Computed values

r²SCAN gives the (10-13) surface of Mn3CoPd2 [P-3m1] a surface energy of 1.9 J/m².
r²SCAN predicts that a (012) slab of AlHgCsSe3 [P2_1/c, monoclinic] has a surface energy of 0.1 J/m².
r²SCAN predicts that a (11-28) slab of MoScC2 [P6_3/mmc, hexagonal] has a surface energy of 2.2 J/m².
r2SCAN+rVV10 predicts that a (101) slab of Mg2Li2NaKSi2S8 [Pca2_1, orthorhombic] (remark: perhaps lowered by a distortion) has a surface energy of 0.6 J/m².
r²SCAN gives a (130) slab of BiSnCs [Cmc2_1, orthorhombic] a surface energy of 0.3 J/m².
r²SCAN gives a (101) slab of Ti2PoO6 [Pnma, orthorhombic] a surface energy of 0.8 J/m².
r²SCAN gives a (100) slab of MoNb4Ti2Hf [C2/m, monoclinic] a surface energy of 2.2 J/m².
r²SCAN gives a (10-13) slab of Zn4MgBa [P6/mmm, hexagonal] a surface energy of 0.8 J/m².